Calculated properties

trigonal SnSi3 (P3m1) by PET-OMat-S (machine-learned potential) (remark: without LO-TO splitting) → highest zone-center phonon frequency 444 cm⁻¹
fluorite-type CoSi2, -3% biaxial strain in the (001) plane, other dimensions held by SevenNet-0 (machine-learned potential) (remark: without LO-TO splitting) → highest zone-center phonon frequency 413 cm⁻¹
SnSb2S2Te2, nanosheet by PET-OMAD-S (machine-learned potential) (remark: without LO-TO splitting) → highest zone-center phonon frequency 236 cm⁻¹
rhombohedral CsLaTe2 (R-3m) by PBEsol (remark: without LO-TO splitting) → highest zone-center phonon frequency 140 cm⁻¹